Calculated properties

* Sr2NiO4 in #227: r2SCAN+U field gradient Vzz (Sr) 13.9 ×10²¹ V/m², field gradient's asymmetry (Sr) 0.00, quadrupole coupling size (Sr) 103 MHz, highest NQR line (Sr) 17.1 MHz, field gradient Vzz (Ni) 0.00 ×10²¹ V/m², field gradient Vzz (O) 4.96 ×10²¹ V/m²